Calculated properties

According to MACE-MPA-0 (machine-learned potential), Rb2Li2SrP2 (R-3m) has an E_f of -0.59 eV per atom.